B transport along the Σ11 (113)/[1-10] symmetric tilt grain boundary in face-centred cubic Ir by RPBE (remark: the same calculation in r2SCAN missed its lab check) => excess energy of B on a substitutional site over the most favorable B configuration there 0.82 eV, energy of the B interstitial relative to the lowest-energy B configuration there 0.00 eV
B transport along the Σ11 (113)/[1-10] symmetric tilt grain boundary in face-centred cubic Cu by r2SCAN meta-GGA (remark: this method missed its lab check) => excess energy of B on a substitutional site over the most favorable B configuration there 0.99 eV, energy of the B interstitial relative to the lowest-energy B configuration there 0.00 eV